formula  space group  method  E$_f$ [eV atom⁻¹]
ordered CsNa$_{0.5}$Li$_{0.5}$Te$_{0.5}$Se$_{0.5}$  I2$_1$2$_1$2$_1$  r²SCAN  -1.3
VTaGe  P4/nmm  HSE06  -0.5